compound; symmetry; functional; net moment [μB/atom]
Ni5CoPdMn; No. 25; PBE; 1.06